Compound & Space group & Case & Method & Remark & Result \\
\hline
GeInLa4 & No. 11 & neutral La vacancy (next to 2 Ge and 1 In), 24-atom supercell & HSE06 & - & density of states within about 0.4 eV of the Fermi level 0.813 states/eV per atom \\
Ti5Ru4Ga & P4/mmm & (110) surface, 8.7 Å film & LDA & - & work function 4.45 eV \\
Pd4Sn7Sr3 & No. 2 & neutral Sn vacancy (12-fold site), 28-atom supercell & PBEsol & - & density of states within about 0.4 eV of the Fermi level 0.469 states/eV per atom \\
TiMnCoSn & F-43m & - & HSE12 & - & calculated widest gap near the Fermi level 1.359 eV; calculated gap between filled and empty levels 1.359 eV \\
CoFe3Ni6Pd2 & No. 6 & - & r2SCAN & - & lattice constant a 5.118 Å; lattice constant b 3.568 Å; lattice constant c 8.066 Å \\
BiO16Sb3V4 & No. 3 & - & HSE06 & - & calculated band gap 3.17 eV \\
Al2Ti3W3 & No. 155 & (10-10) surface, 6.1 Å thick & HSE06 & doubtful: it includes the strain energy of another functional's geometry & surface energy 2.45 J/m2 \\
Cu2SSe2Sn & No. 36 & (1 1 0) surface, 17.6 Å thick & PBEsol & - & ionization energy 5.04 eV \\
Fe3La2 & No. 164 & (10-10) surface, 7.0 Å thick & PBEsol & - & surface energy 1.52 J/m2 \\
C8Si5W3 & No. 6 & Sn substitutional on C (site 6 of 8), 1/16 substitution & PBEsol & - & substitution energy 3.03 eV \\
tetragonal yttrium dicarbide & - & Hf substitutional on Y, 1/8 substitution & vdW-DF3-opt2 & - & density of states within about 0.4 eV of the Fermi level 0.268 states/eV per atom \\
Ta2C (tantalum hemicarbide) & No. 162 & (10-11) surface, 10.1 Å thick & r2SCAN & - & mean distance to the nearest neighbour 2.119 Å; distance between the film's outermost nuclei 9.147 Å; shortest distance between two atoms 2.028 Å \\